DFT results

GaIrNbLi (F-43m) was studied in vdW-DF-C09, where its bulk modulus equals 187 GPa. Ni$_{7}$FeB$_{4}$ (Cmm2) was studied in r²SCAN+rVV10 (remark: doubtful: it includes the strain energy of another functional's geometry), where its energy of formation equals -0.27 eV/atom. Fe5Pt4Pd (Pmmm) was studied in AM05, where its net moment equals 1.61 μB/atom. Nb7Mn (I4/mmm) was studied in DFT-HSE06, where its density of states within about 0.2 eV of the Fermi level equals 0.829 states/eV per atom. Within DFT-PBEsol, WTa$_{3}$S$_{6}$ (R3) (ε_[11-20] = +0.8%, uniaxial) is found to have a volume of 17.1 Å³/atom. Mn$_{4}$WHf (P-3m1) was studied in BLYP, where its density of states within about 0.4 eV of the Fermi level equals 1.456 states/eV per atom. Within DFT-r2SCAN, Ru$_{3}$CoW (Cm) (ε_[001] = +1%, uniaxial) is found to have a volume of 13.5 Å³/atom. Within DFT (LDA), MnSe (P6$_{3}$/mmc) (ferromagnetic alignment) is found to have a density of states within about 0.4 eV of the Fermi level of 1.034 states/eV per atom, a spin polarisation near the Fermi level of -39.43 % and a largest spin moment on one atom of 2.780 μB. Within MS-PBEl, Pt4Se (P-421c) (remark: doubtful: the average over energy may be far from the value at the Fermi level itself, and can even change the other way) is found to have a density of states within about 0.2 eV of the Fermi level of 0.490 states/eV per atom. Ba4Hg2AsP3 (P1) (P1 order with 44% unlike pairs) was studied in MACE-MPA-0 (machine-learned potential), where its transverse speed of sound in a polycrystal equals 1.750 km/s and its elastic Debye temperature equals 183.4 K. BSiSbN$_{4}$ (R3) was studied in DFT-PBEsol, where its computed smallest direct gap equals 2.686 eV. Within r²SCAN+D3(BJ), PoBiBr (P3m1) (ε_[11-20] = +2%, uniaxial) is found to have a volume of 36.1 Å³/atom. Within DFT-HSE06, Sn$_{7}$Si$_{2}$C$_{3}$ (P3m1) (remark: doubtful: it includes the strain energy of another functional's geometry) is found to have an energy of formation of 0.60 eV/atom. Within MGGAC, C$_{5}$H$_{8}$N$_{4}$O$_{4}$ (Cc) (pressurized to 6 GPa) is found to have a computed smallest direct gap of 3.870 eV. Within GW (G₀W₀@PBEsol), C2Cl4N3P (Cmcm) is found to have a computed smallest direct gap of 6.152 eV. GaRuMnNb (F-43m) was studied in DFT-PBEsol, where its energy of formation equals -0.31 eV/atom.